## SnTe (stannous telluride) [P6₃/mmc, hexagonal], initialized in the wurtzite phase
MS2 results
remark: doubtful: it includes the strain energy of another functional's geometry
energy relative to the NiAs type structure: 120.3 meV/atom

## ScP (scandium monophosphide) [P6₃/mmc, hexagonal], initialized in the wurtzite phase
TPSS results
remark: doubtful: it includes the strain energy of another functional's geometry
energy relative to the NiAs type structure: 147.1 meV/atom

## NbS (niobium(II) sulfide) [P6₃/mmc, hexagonal], initialized in the wurtzite phase
HSE06 results
remark: doubtful: it includes the strain energy of another functional's geometry
energy relative to the NiAs type structure: 554.5 meV/atom

## wurtzite CdSe [P63mc]
RPA@r2SCAN results
energy relative to the NiAs type structure: -124.4 meV/atom